Simulation summary

Ba₃Mn₂S₇ in I4/mmm by r2SCAN meta-GGA (remark: metallic, and in good metals electrons carry most of the heat) -> bulk over shear modulus 2.36, longitudinal sound speed 4.45 km/s, transverse sound speed 2.32 km/s, mean sound speed 2.59 km/s, Debye temperature 269 K, minimum lattice thermal conductivity 0.61 W/(m K)
GaSr₂Zn₃ in Cm by r2SCAN meta-GGA (remark: metallic, and in good metals electrons carry most of the heat) -> bulk over shear modulus 1.73, longitudinal sound speed 3.69 km/s, transverse sound speed 2.11 km/s, mean sound speed 2.34 km/s, Debye temperature 243 K, minimum lattice thermal conductivity 0.53 W/(m K)
Co₂Te₄Zn in Fd3̄m by r2SCAN meta-GGA -> bulk over shear modulus 1.99, longitudinal sound speed 4.11 km/s, transverse sound speed 2.25 km/s, mean sound speed 2.51 km/s, Debye temperature 263 K, minimum lattice thermal conductivity 0.59 W/(m K)
AgLa₃SiTe₇ in P6₃ by r2SCAN+rVV10 -> bulk over shear modulus 1.91, longitudinal sound speed 3.53 km/s, transverse sound speed 1.96 km/s, mean sound speed 2.19 km/s, Debye temperature 206 K, minimum lattice thermal conductivity 0.42 W/(m K)
CaCuN in P4₂/mmc by r2SCAN meta-GGA -> bulk over shear modulus 1.93, longitudinal sound speed 6.37 km/s, transverse sound speed 3.52 km/s, mean sound speed 3.93 km/s, Debye temperature 472 K, minimum lattice thermal conductivity 1.2 W/(m K)
B₆O₁₈Sr₇Zr in R3̄ by r2SCAN meta-GGA -> bulk over shear modulus 1.15, longitudinal sound speed 4.80 km/s, transverse sound speed 3.05 km/s, mean sound speed 3.35 km/s, Debye temperature 421 K, minimum lattice thermal conductivity 1.1 W/(m K)
Hf₃Ir₂Zn₃ in P6̄2m by r2SCAN meta-GGA (remark: metallic, and in good metals electrons carry most of the heat) -> bulk over shear modulus 3.12, longitudinal sound speed 3.91 km/s, transverse sound speed 1.85 km/s, mean sound speed 2.08 km/s, Debye temperature 238 K, minimum lattice thermal conductivity 0.62 W/(m K)
BiGaPt₆ in P4/mmm by r2SCAN meta-GGA (remark: metallic, and in good metals electrons carry most of the heat) -> bulk over shear modulus 4.89, longitudinal sound speed 3.74 km/s, transverse sound speed 1.50 km/s, mean sound speed 1.70 km/s, Debye temperature 199 K, minimum lattice thermal conductivity 0.58 W/(m K)
C₂₄H₂₆Cl₂CoN₄O₁₆ in P1̄ by r2SCAN+rVV10 -> bulk over shear modulus 2.78, longitudinal sound speed 3.63 km/s, transverse sound speed 1.79 km/s, mean sound speed 2.01 km/s, Debye temperature 283 K, minimum lattice thermal conductivity 0.90 W/(m K)
Cu₂C₅NH₄SCl in Pc by r2SCAN meta-GGA -> bulk over shear modulus 2.57, longitudinal sound speed 3.94 km/s, transverse sound speed 2.00 km/s, mean sound speed 2.24 km/s, Debye temperature 288 K, minimum lattice thermal conductivity 0.82 W/(m K)
HfIn₃Ir₂Y₂ in Amm2 by r2SCAN meta-GGA (remark: metallic, and in good metals electrons carry most of the heat) -> bulk over shear modulus 2.42, longitudinal sound speed 3.90 km/s, transverse sound speed 2.01 km/s, mean sound speed 2.25 km/s, Debye temperature 240 K, minimum lattice thermal conductivity 0.56 W/(m K)
Hf₄Mn₃Rh in P2/m by r2SCAN meta-GGA (remark: metallic, and in good metals electrons carry most of the heat) -> bulk over shear modulus 2.23, longitudinal sound speed 3.85 km/s, transverse sound speed 2.04 km/s, mean sound speed 2.28 km/s, Debye temperature 261 K, minimum lattice thermal conductivity 0.65 W/(m K)
Ga₆SnZn in P1̄ by r2SCAN meta-GGA (remark: metallic, and in good metals electrons carry most of the heat) -> bulk over shear modulus 2.75, longitudinal sound speed 3.68 km/s, transverse sound speed 1.82 km/s, mean sound speed 2.04 km/s, Debye temperature 227 K, minimum lattice thermal conductivity 0.57 W/(m K)
MgNi₂O₃ in P3̄m1 by r2SCAN+U -> bulk over shear modulus 1.68, longitudinal sound speed 7.85 km/s, transverse sound speed 4.52 km/s, mean sound speed 5.02 km/s, Debye temperature 714 K, minimum lattice thermal conductivity 2.1 W/(m K)
Fe₅GeNi₆ in Immm by r2SCAN meta-GGA (remark: metallic, and in good metals electrons carry most of the heat) -> bulk over shear modulus 2.32, longitudinal sound speed 5.80 km/s, transverse sound speed 3.03 km/s, mean sound speed 3.39 km/s, Debye temperature 450 K, minimum lattice thermal conductivity 1.3 W/(m K)
Al₂MnSSe₃ in P1 by r2SCAN meta-GGA -> bulk over shear modulus 1.86, longitudinal sound speed 4.35 km/s, transverse sound speed 2.44 km/s, mean sound speed 2.71 km/s, Debye temperature 279 K, minimum lattice thermal conductivity 0.61 W/(m K)